DFT results

Pt2Fe [No. 63] | r2SCAN (remark: metallic, and in good metals electrons carry most of the heat) | K/G: 2.69 | longitudinal wave speed cL: 4.48 km/s | shear wave velocity: 2.23 km/s | mean sound velocity vm: 2.51 km/s | θD: 306 K | amorphous limit of the lattice thermal conductivity: 0.84 W/(m K)
La3AsS6 [Cmc21] | r²SCAN+rVV10 | K/G: 2.47 | longitudinal wave speed cL: 4.14 km/s | shear wave velocity: 2.12 km/s | mean sound velocity vm: 2.38 km/s | θD: 236 K | amorphous limit of the lattice thermal conductivity: 0.52 W/(m K)
Pt5RhNb6 [No. 71] | r2SCAN (remark: metallic, and in good metals electrons carry most of the heat) | K/G: 2.05 | longitudinal wave speed cL: 5.38 km/s | shear wave velocity: 2.93 km/s | mean sound velocity vm: 3.26 km/s | θD: 385 K | amorphous limit of the lattice thermal conductivity: 0.98 W/(m K)
PtTi3N2 [P63/mmc] | r2SCAN (remark: metallic, and in good metals electrons carry most of the heat) | K/G: 2.14 | longitudinal wave speed cL: 6.77 km/s | shear wave velocity: 3.63 km/s | mean sound velocity vm: 4.05 km/s | θD: 533 K | amorphous limit of the lattice thermal conductivity: 1.5 W/(m K)
IrInCa2O6 [No. 14] | r2SCAN | K/G: 2.41 | longitudinal wave speed cL: 6.19 km/s | shear wave velocity: 3.20 km/s | mean sound velocity vm: 3.58 km/s | θD: 463 K | amorphous limit of the lattice thermal conductivity: 1.3 W/(m K)
K2S3O6 [No. 62] | r2SCAN | K/G: 2.16 | longitudinal wave speed cL: 3.61 km/s | shear wave velocity: 1.93 km/s | mean sound velocity vm: 2.16 km/s | θD: 247 K | amorphous limit of the lattice thermal conductivity: 0.62 W/(m K)
La3Au2N [Cmcm] | r2SCAN (remark: metallic, and in good metals electrons carry most of the heat) | K/G: 4.27 | longitudinal wave speed cL: 3.16 km/s | shear wave velocity: 1.33 km/s | mean sound velocity vm: 1.51 km/s | θD: 151 K | amorphous limit of the lattice thermal conductivity: 0.37 W/(m K)
AuPt3Hf2 [No. 99] | r2SCAN (remark: metallic, and in good metals electrons carry most of the heat) | K/G: 2.67 | longitudinal wave speed cL: 4.07 km/s | shear wave velocity: 2.04 km/s | mean sound velocity vm: 2.29 km/s | θD: 262 K | amorphous limit of the lattice thermal conductivity: 0.67 W/(m K)
RhCr2N [No. 187] | r2SCAN (remark: metallic, and in good metals electrons carry most of the heat) | K/G: 1.65 | longitudinal wave speed cL: 6.77 km/s | shear wave velocity: 3.92 km/s | mean sound velocity vm: 4.35 km/s | θD: 579 K | amorphous limit of the lattice thermal conductivity: 1.6 W/(m K)
Ba8Au3N [C222] | r2SCAN (remark: metallic, and in good metals electrons carry most of the heat) | K/G: 1.95 | longitudinal wave speed cL: 2.18 km/s | shear wave velocity: 1.20 km/s | mean sound velocity vm: 1.34 km/s | θD: 112 K | amorphous limit of the lattice thermal conductivity: 0.20 W/(m K)
Zn2SiO4 phase III | r2SCAN | K/G: 2.30 | longitudinal wave speed cL: 5.68 km/s | shear wave velocity: 2.98 km/s | mean sound velocity vm: 3.33 km/s | θD: 429 K | amorphous limit of the lattice thermal conductivity: 1.2 W/(m K) [expt.: Zn2SiO4 (willemite, R-3): Debye temperature 815 K (298 K, calorimetric, effective value from heat capacity at room temperature)]
Ta2ThO7 [No. 12] | r2SCAN | K/G: 3.24 | longitudinal wave speed cL: 5.32 km/s | shear wave velocity: 2.49 km/s | mean sound velocity vm: 2.80 km/s | θD: 359 K | amorphous limit of the lattice thermal conductivity: 1.1 W/(m K)
CoFeZr2 [No. 225] | r2SCAN (remark: metallic, and in good metals electrons carry most of the heat) | K/G: 2.04 | longitudinal wave speed cL: 5.39 km/s | shear wave velocity: 2.94 km/s | mean sound velocity vm: 3.27 km/s | θD: 384 K | amorphous limit of the lattice thermal conductivity: 0.97 W/(m K)
beta-ReCl4 | r²SCAN+rVV10 | K/G: 1.42 | longitudinal wave speed cL: 2.71 km/s | shear wave velocity: 1.63 km/s | mean sound velocity vm: 1.81 km/s | θD: 187 K | amorphous limit of the lattice thermal conductivity: 0.40 W/(m K)
CaB2O(OH)6·2H2O [No. 2] | r²SCAN+rVV10 | K/G: 1.83 | longitudinal wave speed cL: 6.45 km/s | shear wave velocity: 3.62 km/s | mean sound velocity vm: 4.03 km/s | θD: 607 K | amorphous limit of the lattice thermal conductivity: 1.9 W/(m K)
YCu2ScO4 [P-3m1] | r2SCAN | K/G: 3.42 | longitudinal wave speed cL: 6.27 km/s | shear wave velocity: 2.88 km/s | mean sound velocity vm: 3.24 km/s | θD: 400 K | amorphous limit of the lattice thermal conductivity: 1.1 W/(m K)